Calculated properties

According to HSE06-D3(BJ) on r2SCAN+rVV10 geometries, a single H₂S molecule on freestanding graphene with a pore formed by removing one six-carbon ring and substituting O for the 6 edge atoms (remark: r2SCAN+rVV10 missed its lab check on the few such cases measured; partly strain, at r2SCAN+rVV10's lattice constant) has an energy at the translocation transition state relative to the isolated gas species and membrane of 0.94 eV and a penetration barrier relative to the physisorption minimum of 1.21 eV.